Compound; Case; Method; Remark; Quadrupole coupling C_Q of ¹⁷O [MHz]
low-density amorphous InGaZnO₄ (5.53 g/cm³); "O atom (bonded to 1 Ga and 2 Zn; to 1 Ga and 3 Zn without the defect; 2.88 Å from the defect) at an O vacancy (charge +2; the missing O was bonded to 1 Ga and 3 Zn; nearest metals Ga at 2.3 Å, Zn at 2.6 Å, Zn at 3.1 Å, Zn at 3.5 Å and Ga at 3.6 Å)"; LAK on r2SCAN geometries; "such values missed their lab check; a learned potential made the glass"; 3.54
amorphous indium gallium zinc oxide with an atomic ratio of In:Ga:Zn = 4:1:1; "O atom (bonded to 3 In; 2.79 Å from the defect) at an O vacancy (charge +2; the missing O was bonded to 3 In and 1 Ga; nearest metals In at 2.2 Å, Ga at 2.2 Å, In at 2.4 Å, In at 2.7 Å and Zn at 3.0 Å)"; HSE06 on r2SCAN geometries; "such values missed their lab check; a learned potential made the glass; includes a lasting rearrangement of the glass"; -3.17